Tl2PdBrCl5 (space group I4mm, #107) by HSE12 (remark: doubtful: it includes the strain energy of another functional's geometry) => energy of mixing from PdTl2Cl6 and PdTl2Br6 in the Fm-3m structure 1.525 meV/atom
Tl2PdBr5Cl (space group I4mm, #107) by HSE12 (remark: doubtful: it includes the strain energy of another functional's geometry) => energy of mixing from PdTl2Cl6 and PdTl2Br6 in the Fm-3m structure 1.332 meV/atom